Simulation summary

## rock salt Zn0.67Mg0.33O with S on 8.33% of the anion sites, stress-free, one quasi-random Zn32Mg16O44S4 cell
r2SCAN+rVV10 results
remark: this method missed its lab check
energy relative to the wurtzite phase: 111.2 meV per formula unit

## In/Gd co-doped rocksalt AlN with 4.17% In and 4.17% Gd on the cation sites, fully relaxed, single Al44In2Gd2N48 SQS
r2SCAN+rVV10 results
remark: this method missed its lab check
energy relative to the wurtzite phase: 389.6 meV per formula unit

## cation-anion co-doped bulk Al0.67Sc0.33N in the graphite-like hexagonal phase (sheets held planar, Si replacing 8.33% of cations and C replacing 8.33% of anions), fully relaxed, single Al28Sc16Si4C4N44 SQS
r²SCAN results
remark: not checked against measurements
energy relative to the wurtzite phase: 150.7 meV per formula unit

## (Be, Si) co-doped layered hexagonal GaN with 4.17% Be and 4.17% Si on the cation sites, layers held flat, fully relaxed, single Ga44Be2Si2N48 SQS
r²SCAN results
remark: not checked against measurements
energy relative to the wurtzite phase: 488.6 meV per formula unit

## rock salt AlN with As on 2.08% of the anion sites, stress-free, Al48N47As cell
GGA-PBEsol results
remark: the same calculation in r2SCAN+rVV10 missed its lab check
energy relative to the wurtzite phase: 269.2 meV per formula unit

## In/La co-doped rocksalt AlN with 4.17% In and 4.17% La on the cation sites, fully relaxed, single Al44In2La2N48 SQS
GGA-PBEsol results
remark: the same calculation in r2SCAN+rVV10 missed its lab check
energy relative to the wurtzite phase: 337.8 meV per formula unit

## Li/V co-doped rocksalt AlN with 12.5% Li and 12.5% V on the cation sites, fully relaxed, single Al36Li6V6N48 SQS
HSE06 on r2SCAN+rVV10 geometries results
remark: the same calculation in r2SCAN+rVV10 missed its lab check; a structure wasn't relaxed in its final electronic state; a structure has almost no gap, so the k-mesh may be too coarse; sensitive to the k-mesh or electronic state
energy relative to the wurtzite phase: 70.8 meV per formula unit

## Ca-Ge codoped zincblende GaN with 12.5% and 12.5% of the cations replaced, respectively, fully relaxed, single Ga36Ca6Ge6N48 SQS
r²SCAN results
remark: not checked against measurements
energy relative to the wurtzite phase: 4.1 meV per formula unit